First-principles data

crystal, space group, system, functional, remark, result
Na2MnSiO4, "Pc, #7", "neutral native Mn interstitial (Mn_i), 32-atom supercell, referenced to the pure elements", PBEsol, -, energy of formation 4.91 eV
Cd3CoO4, "Pm-3m, #221", -, PBEsol, not the ground state, density ρ 7.803 g/cm^3; mean NN distance 2.305 angstrom; a 4.609 angstrom; mean separation ⟨d⟩ between cadmium and its 6 closest neighbors 2.305 angstrom; mean separation ⟨d⟩ between cobalt and its 6 closest neighbors 2.305 angstrom
Hf3AlCN, "P-3m1, #164", "B atom occupying a C lattice site (B_C), 1 out of 8", HSE06, doubtful: it includes the strain energy of another functional's geometry, substitution energy 1.32 eV
ScNi2Si, "P63/mmc, #194", "neutral native Si interstitial (Si_i), 32-atom supercell, referenced to the pure elements", PBEsol, -, energy of formation -0.32 eV
LaRh2GaGe, "I4mm, #107", "Zn atom occupying a Ga lattice site (Zn_Ga), 1 out of 5", SOGGA, doubtful: it includes the strain energy of another functional's geometry, substitution energy 0.90 eV
LaPd4Sn2, "P42/mnm, #136", "(001) facet, 10.6 Å slab", HISS, -, work function Φ 4.13 eV
Zr2TiSi2, "P4/mbm, #127", "(100) facet, 10.2 Å slab", GAM, -, density of states N(E) averaged over approximately E_F ± 0.2 eV 1.091 states/eV per atom
Sc3NiZn2, "Cmmm, #65", -, WC, -, computed band gap 0.00 eV
CuAlSTe, "Ama2, #40", -, PBEsol, -, E_form -0.46 eV atom⁻¹
Ga2AlAsTe3, "Cm, #8", "(010) facet, 6.1 Å slab", HSE06, -, IP 5.04 eV
YRuAl11, P-1, "neutral N interstitial, 26-atom cell", PBEsol, -, density of states N(E) averaged over approximately E_F ± 0.4 eV 0.379 states/eV per atom
La3YSb4, "Cmmm, #65", "Zr atom occupying an Y lattice site (Zr_Y), 1 out of 4", r2SCAN, -, density of states N(E) averaged over approximately E_F ± 0.4 eV 0.173 states/eV per atom
Pd5Cu2Sb, I4/mmm, -, optPBE-vdW, -, computed band gap 0.00 eV
La2Pd3AuP4, "C222, #21", "As atom occupying a P lattice site (As_P) (site 2 of 3), 1 out of 12", PBEsol, -, density of states N(E) averaged over approximately E_F ± 0.4 eV 0.344 states/eV per atom
Li10ZnAgCu2, "C2, #5", -, HSE06, -, computed band gap 0.00 eV
Ti6Sn2O, "Fm-3m, #225", "(111) facet, 19.1 Å slab", LDA, -, work function Φ 4.12 eV
diamond cubic Si, Fd-3m, "(311) surface, 13.1 Å film, hydrogen-capped", r2SCAN, -, surface energy referenced to the bulk and molecular H2 0.392 J/m2
ScFe4P2, "P42/mnm, #136", "(001) facet, 5.3 Å slab", HSE06, doubtful: it includes the strain energy of another functional's geometry, surface energy 1.50 J/m2
Cd5Sn3S8, "Pmm2, #25", -, PET-OMat-S (machine-learned potential), -, bulk modulus 60 GPa
Sc3CoAl5, "Amm2, #38", "Ir atom occupying a Co lattice site (Ir_Co), 1 out of 4", HSE06, -, substitution energy -2.20 eV
rock-salt ZrN, "Fm-3m, #225", "Li atom occupying a Zr lattice site (Li_Zr), doped with 6.25% lithium", AM05, -, density of states N(E) averaged over approximately E_F ± 0.4 eV 0.315 states/eV per atom
Ca4Pd3Cu, "Pmm2, #25", -, LDA, -, density of states N(E) averaged over approximately E_F ± 0.4 eV 0.372 states/eV per atom
WRh3, P63/mmc, "Mo substituting for W, 1 in 6", SOGGA, -, density of states N(E) averaged over approximately E_F ± 0.4 eV 0.723 states/eV per atom
W3VS7Se, "Pm, #6", -, LDA, -, density of states N(E) averaged over approximately E_F ± 0.4 eV 0.304 states/eV per atom